Computed values

At the rev-vdW-DF2 level, the band of the antisymmetric deformation of CH3 bonded to Si (6 modes per cell) at the reacting site before the step O-SiMe3* + [AlMe2(OiPr)]2 → O-Al2Me3(OiPr)2* + SiMe4 (earlier: SiMe3(NMe2) binds at O-H and loses NMe2 as HNMe2) on α-cristobalite SiO2(101) with 4.9 single silanols per nm² (1.6 nm² cell) (remark: such values missed their lab check in r2SCAN+rVV10) shows a harmonic wavenumber (intensity-weighted mean) of 1414 cm-1.